| formula | functional | carbon-fluorine distance in the activated complex (bond being broken) [Å] | abs(ν_imag) at the TS, rigid slab [cm-1] | net atomic Bader charges summed over the adsorbate in the transition state [e] | zero-point vibrational energy correction to the forward reaction barrier [eV] |
|---|---|---|---|---|---|
| loss of one F atom from adsorbed CF3 to the Pt(111) surface, leaving CF2* and F* | rev-vdW-DF2 | 2.24 | 89 | -0.41 | -0.04 |